1. skutterudite RhSb3: revPBE elastic constant C33 164 GPa, elastic constant C44 44.5 GPa, elastic constant C66 44.5 GPa